{"compound": "SrIn2SnO6", "space_group": "#146", "system": "Ba dopant on a Sr site, 1/4 substitution", "method": "r2SCAN+D3(BJ)-ATM", "remark": "doubtful: it includes the strain energy of another functional's geometry", "ΔE_sub [eV]": 0.6}
{"compound": "Ni3Si (trinickel silicide)", "space_group": "#194", "system": "Pt dopant on a Ni site, 1/18 substitution", "method": "GGA-PBEsol", "ΔE_sub [eV]": 0.2}
{"compound": "MgIn2Po4", "space_group": "#82", "system": "Na dopant on a Mg site, 1/5 substitution", "method": "AM05", "remark": "doubtful: it includes the strain energy of another functional's geometry", "ΔE_sub [eV]": 0.6}
{"compound": "stibnite diantimony trisulfide", "system": "Ge dopant on a Sb site (3-fold site), 1/16 substitution", "method": "r2SCAN+D3(BJ)", "ΔE_sub [eV]": 0.8}
{"compound": "D022 tantalum trialuminide", "space_group": "#139", "system": "Sb dopant on a Ta site, 1/9 substitution", "method": "PET-OMat-S (machine-learned potential)", "ΔE_sub [eV]": 3.8}
{"compound": "Pt4S4Se3Te", "space_group": "#6", "system": "Sb dopant on a S site (site 3 of 4), 1/8 substitution", "method": "r2SCAN+D3(BJ)-ATM", "remark": "doubtful: it includes the strain energy of another functional's geometry", "ΔE_sub [eV]": 0.4}
{"compound": "MgScPt", "space_group": "#157", "system": "Cd dopant on a Mg site, 1/9 substitution", "method": "r2SCAN+SOC", "remark": "doubtful: it includes the strain energy of another functional's geometry", "ΔE_sub [eV]": 0.3}
{"compound": "Mg2CuGaS4", "space_group": "#121", "system": "P dopant on a S site, 1/16 substitution", "method": "r2SCAN+D3(BJ)-ATM", "remark": "doubtful: it includes the strain energy of another functional's geometry", "ΔE_sub [eV]": 2.6}
{"compound": "trirutile-type MgBi2O6", "system": "Pb dopant on a Bi site, 1/8 substitution", "method": "GGA-PBEsol", "ΔE_sub [eV]": 1.7}
{"compound": "AgNb3O8", "space_group": "#8", "system": "S dopant on an O site (site 7 of 8), 1/24 substitution", "method": "GGA-PBEsol", "ΔE_sub [eV]": 3.7}
{"compound": "Bi2Fe4O9", "space_group": "Pbam", "system": "F substituting for O (site 3 of 4), 1 in 18", "method": "r2SCAN+rVV10", "remark": "not the ground state; doubtful: it includes the strain energy of another functional's geometry", "ΔE_sub [eV]": -1.0}
{"compound": "Ti5Co2", "space_group": "#2", "system": "Sc dopant on a Ti site (12-fold site), 1/20 substitution", "method": "GGA-PBEsol", "ΔE_sub [eV]": 0.4}
{"compound": "Nb4VRu", "space_group": "#123", "system": "Cu dopant on a Ru site, 1/4 substitution", "method": "r²SCAN", "ΔE_sub [eV]": 1.7}
{"compound": "Ti3Mo3PtAl", "space_group": "#146", "system": "Cd dopant on an Al site, 1/4 substitution", "method": "PET-OMAD-S (machine-learned potential)", "ΔE_sub [eV]": 1.7}
{"compound": "Hf2PdSb3", "space_group": "#115", "system": "Au dopant on a Pd site, 1/4 substitution", "method": "PET-OMat-S (machine-learned potential)", "ΔE_sub [eV]": 0.4}
{"compound": "Ca2CuZn4Si3", "space_group": "#21", "system": "Sb dopant on a Si site (4-fold site), 1/9 substitution", "method": "PET-OMat-S (machine-learned potential)", "ΔE_sub [eV]": -0.1}
{"compound": "NbW3Se5Te3", "space_group": "#156", "system": "P dopant on a Se site (site 3 of 5), 1/15 substitution", "method": "r²SCAN", "remark": "doubtful: it includes the strain energy of another functional's geometry", "ΔE_sub [eV]": 1.2}
{"compound": "Ti2In", "space_group": "#139", "system": "Ag dopant on an In site, 1/9 substitution", "method": "GGA-PBEsol", "ΔE_sub [eV]": 0.6}
{"compound": "Hg4S2SeTe", "space_group": "#25", "system": "Cl dopant on a Se site, 1/4 substitution", "method": "vdW-DF-cx", "remark": "doubtful: it includes the strain energy of another functional's geometry", "ΔE_sub [eV]": 0.0}
{"compound": "RuRhNi2Al4", "space_group": "#123", "system": "Co dopant on a Ru site, 1/4 substitution", "method": "HSE", "remark": "doubtful: it includes the strain energy of another functional's geometry", "ΔE_sub [eV]": 0.2}
{"compound": "La4GeBiTe2", "space_group": "#10", "system": "Sb dopant on a Bi site, 1/4 substitution", "method": "r²SCAN", "ΔE_sub [eV]": -0.6}
{"compound": "SrO2 (strontium dioxide)", "space_group": "#63", "system": "K dopant on a Sr site, 1/12 substitution", "method": "GGA-PBEsol", "ΔE_sub [eV]": 3.7}
{"compound": "tetragonal zircon bismuth vanadium tetraoxide", "space_group": "#141", "system": "Hf dopant on a Bi site, 1/6 substitution", "method": "HSE", "remark": "doubtful: it includes the strain energy of another functional's geometry", "ΔE_sub [eV]": -5.0}
{"compound": "CaPdPtGe2", "space_group": "#119", "system": "Au dopant on a Pd site, 1/5 substitution", "method": "r2SCAN+rVV10", "ΔE_sub [eV]": 0.9}
{"compound": "Sr2HgP2", "space_group": "#36", "system": "As dopant on a P site (8-fold site), 1/12 substitution", "method": "OFR2", "remark": "doubtful: it includes the strain energy of another functional's geometry", "ΔE_sub [eV]": -0.1}
{"compound": "Au3InBi2", "space_group": "#12", "system": "Zn dopant on an In site, 1/6 substitution", "method": "r²SCAN", "remark": "doubtful: it includes the strain energy of another functional's geometry", "ΔE_sub [eV]": 0.5}
{"compound": "ZrTe", "space_group": "P-6m2", "system": "Pb substituting for Zr, 1 in 18", "method": "PET-MAD-S 1.6 (machine-learned potential)", "ΔE_sub [eV]": 2.7}
{"compound": "LaRhC2", "space_group": "#76", "system": "Pd dopant on a Rh site, 1/8 substitution", "method": "r2SCAN+rVV10", "ΔE_sub [eV]": 0.6}
{"compound": "Y4SiAsS2", "space_group": "#10", "system": "Sn dopant on a Si site, 1/4 substitution", "method": "PET-OMAD-S (machine-learned potential)", "ΔE_sub [eV]": 0.5}
{"compound": "Sc3GaCN", "space_group": "#164", "system": "W dopant on a Sc site (next to 3 C), 1/18 substitution", "method": "mBEEF", "remark": "doubtful: it includes the strain energy of another functional's geometry", "ΔE_sub [eV]": -1.7}
{"compound": "ScZr2Rh4Zn", "space_group": "#166", "system": "Au dopant on a Zn site, 1/4 substitution", "method": "GGA-PBEsol", "ΔE_sub [eV]": 0.1}
{"compound": "Au4Cu4Ge", "space_group": "#139", "system": "Ga dopant on an Au site, 1/12 substitution", "method": "r²SCAN", "remark": "doubtful", "ΔE_sub [eV]": -0.3}